Task: estimate the RPBE//rev-vdW-DF2 result for the dissociation of adsorbed H2O2 into 2 adsorbed OH on Rh(111) at a Cp precoverage of 1.9 nm⁻² (1.57 nm² cell) (remark: the clean surface's value is doubtful; the clean surface's cell may differ in width).
Answer: energy of the transition state less that on the clean surface, both relative to the gas -0.03 eV

Q: What does r2SCAN+rVV10//rev-vdW-DF2 give for Cl loss from SiCl4* to give SiCl3* and Cl* on the Si-terminated (112) facet of tetragonal-phase WSi2 already carrying 2.4 O adatoms per nm² (1.24 nm² cell) (remark: the same calculation in rev-vdW-DF2 missed its lab check on clean surfaces' barriers; the layer has a lower arrangement that the search missed; counts from the reactant's rearranged layer; the top may be too high, as its layer is in a higher form than the reactant's; the clean surface's value is doubtful; it binds differently on the clean surface)?
A: The energy of the transition state less that on the clean surface, both relative to the gas is 0.43 eV.

Q: What does r2SCAN+rVV10//rev-vdW-DF2 give for the cleavage of NH3* into NH2* and H* on the (10-15) face of ruthenium predosed with 2.4 Me-amd per square nanometre (1.69 nm² cell, Me-amd: N,N'-dimethylacetamidinate) (remark: the same calculation in rev-vdW-DF2 missed its lab check on clean surfaces' barriers; the clean surface's cell may differ in width)?
A: The energy of the transition state less that on the clean surface, both relative to the gas is 0.75 eV.

Q: What does optB88-vdW//rev-vdW-DF2 give for the reaction MoCp(CO)2(NO)* → Mo(CO)2(NO)* + (Cp)* on Mo(321) precovered with 6.6 CO per nm² (1.67 nm² cell) (remark: the same calculation in rev-vdW-DF2 missed its lab check on clean surfaces' barriers; the layer rearranges into a higher form than its reference, and a lower one may exist; only an estimate, as no saddle converged; the clean surface's value is doubtful)?
A: The energy of the transition state less that on the clean surface, both relative to the gas is 3.58 eV.

Q: What does RPBE//rev-vdW-DF2 give for the reaction Ir(EtCp)(chd)* → Ir(EtCp)* + chd* on Ir(211) precovered with 5.5 H per nm² (1.82 nm² cell, chd: 1,3-cyclohexadiene) (remark: DFT didn't follow the whole path; the saddle is mainly another motion than the bond's breaking; the clean surface's value is doubtful)?
A: The energy of the transition state less that on the clean surface, both relative to the gas is 2.49 eV.

Q: What does RPBE//rev-vdW-DF2 give for the reaction TiCpCl3* → Ti(cyclo[CCHCHCHCH])Cl3* + H* on Al-terminated Al3Ti(110) precovered with 2.9 CH3CH(CH2)CH3 per nm² (1.4 nm² cell) (remark: the layer rearranges into a higher form than its reference, and a lower one may exist; the search may have missed a lower arrangement of the layer)?
A: The energy of the transition state less that on the clean surface, both relative to the gas is 1.38 eV.

Task: estimate the optB88-vdW//rev-vdW-DF2 result for the SiH3N(CH3)2* → N(CH3)2* + SiH3* step on Si-terminated C54 TiSi2(111) at an Cl pre-coverage of 10.3 nm⁻² (1.36 nm² cell) (remark: the same calculation in rev-vdW-DF2 missed its lab check on clean surfaces' barriers; the layer has a lower arrangement that the search missed; the barrier may be too high, as the path starts above the reactants' lowest state; the surface itself rearranges; counts from the reactant's rearranged layer; the top may be too high, as its layer is in a higher form than the reactant's; may include a further rebuilding of the surface; DFT didn't follow the whole path; it binds differently on the clean surface; the clean surface's value is doubtful).
Answer: energy of the transition state less that on the clean surface, both relative to the gas 2.70 eV

Q: What does r2SCAN+rVV10//rev-vdW-DF2 give for the reaction Pt(CH3)3(Cp)* → Pt(cyclo[CCHCHCHCH])(CH3)3* + H* on Si-terminated PtSi(011) (axes b < a < c) precovered with 5.7 Cl per nm² (1.58 nm² cell) (remark: the same calculation in rev-vdW-DF2 missed its lab check on clean surfaces' barriers; the surface itself rearranges; the layer rearranges into a higher form than its reference, and a lower one may exist; it binds differently on the clean surface)?
A: The energy of the transition state less that on the clean surface, both relative to the gas is 1.26 eV.

Q: What does r2SCAN+rVV10//rev-vdW-DF2 give for the reaction Sc(Me-amd)Cp2* → ScCp2* + Me-amd* on Al/Sc-terminated Al3Sc(111) precovered with 6.9 CH3 per nm² (2.03 nm² cell, Me-amd: N,N'-dimethylacetamidinate) (remark: the same calculation in rev-vdW-DF2 missed its lab check on clean surfaces' barriers; the layer rearranges into a higher form than its reference, and a lower one may exist; DFT didn't follow the whole path; it binds differently on the clean surface; the clean surface's value is doubtful)?
A: The energy of the transition state less that on the clean surface, both relative to the gas is 3.03 eV.

Q: What does RPBE//rev-vdW-DF2 give for the reaction Ni(tmeda)Cl2* + Si* → Ni(tmeda)Cl* + SiCl* on Ni/Si-terminated NiSi(111) precovered with 2.6 Si per nm² (1.54 nm² cell, tmeda: tetramethylethylenediamine) (remark: the clean surface's cell may differ in width; the clean surface's value is doubtful; further bonds break past the saddle; it binds differently on the clean surface)?
A: The energy of the transition state less that on the clean surface, both relative to the gas is 0.26 eV.

Q: What does RPBE//rev-vdW-DF2 give for the reaction Si3H8* + Cl* → SiH3SiH2SiH2* + HCl* on Ru/Si-terminated CsCl-type RuSi(110) precovered with 7.2 Cl per nm² (0.97 nm² cell) (remark: the barrier may be too high, as the path starts above the reactants' lowest state; the layer rearranges into a higher form than its reference, and a lower one may exist; the barrier may be too low, as DFT didn't follow the whole path; the clean surface was searched harder than the layer; it binds differently on the clean surface)?
A: The energy of the transition state less that on the clean surface, both relative to the gas is 3.53 eV.

Q: What does RPBE//rev-vdW-DF2 give for the reaction SiH2Cl2* → SiH2Cl* + Cl* on Si-terminated NbSi2(10-12) precovered with 7.8 CH3 per nm² (1.53 nm² cell) (remark: the surface itself rearranges; the layer rearranges into a higher form than its reference, and a lower one may exist; may include a further rebuilding of the surface; it binds differently on the clean surface)?
A: The energy of the transition state less that on the clean surface, both relative to the gas is 1.93 eV.

Task: estimate the rev-vdW-DF2 result for the decomposition of SiH2I2* to SiHI2* + H* over silicon-terminated TaSi2(10-12) with preadsorbed tantalum (17.7 atoms/nm²) (1.53 nm² cell) (remark: this method missed its lab check on clean surfaces' barriers; the layer has a lower arrangement that the search missed; the surface itself rearranges; only an estimate, as no saddle converged; a reactant or product has no intact minimum; the clean surface's value is doubtful; it binds differently on the clean surface).
Answer: energy of the transition state less that on the clean surface, both relative to the gas 0.31 eV

Q: What does optB88-vdW//rev-vdW-DF2 give for the reaction AlH3(N(CH3)3)* → AlH2(N(CH3)3)* + H* on Al-terminated θ-CuAl2(001) precovered with 6.2 I per nm² (1.46 nm² cell) (remark: the same calculation in rev-vdW-DF2 missed its lab check on clean surfaces' barriers; it binds differently on the clean surface)?
A: The energy of the transition state less that on the clean surface, both relative to the gas is 0.53 eV.

Task: estimate the r2SCAN+rVV10//rev-vdW-DF2 result for the reaction AlCl3* → AlCl2* + Cl* on Al/Ir-terminated IrAl(110) precovered with 7.8 Cl per nm² (1.02 nm² cell) (remark: the same calculation in rev-vdW-DF2 missed its lab check on clean surfaces' barriers; the layer rearranges into a higher form than its reference, and a lower one may exist; only an estimate, as no saddle converged; the clean surface's value is doubtful).
Answer: energy of the transition state less that on the clean surface, both relative to the gas 3.08 eV

Task: estimate the rev-vdW-DF2 result for the reaction SiH2I2* → SiHI2* + H* on Si-terminated tetragonal MoSi2(112) precovered with 3.6 (Cp) per nm² (1.65 nm² cell) (remark: this method missed its lab check on clean surfaces' barriers; the layer rearranges into a higher form than its reference, and a lower one may exist; the search may have missed a lower arrangement of the layer; the barrier may be too low, as DFT didn't follow the whole path; the clean surface was searched harder than the layer; the clean surface's cell may differ in width).
Answer: energy of the transition state less that on the clean surface, both relative to the gas 1.31 eV